DFT results

Crystal	Space group	Theory	Result
WNbZrSnS8	P-1	SevenNet-l3i5 (machine-learned potential)	ΔEf -0.80 eV per atom
ZnB2SiO6	R-3	HSE06	lowest Γ-point phonon frequency excluding acoustic modes (imaginary reported as negative) 175.5 1/cm
Sc3CoAl3Ge2	P-62m	GAM	ΔEf -0.49 eV per atom
CdGe2	R-3m	r²SCAN+SOC	volume 22.4 Å³ per atom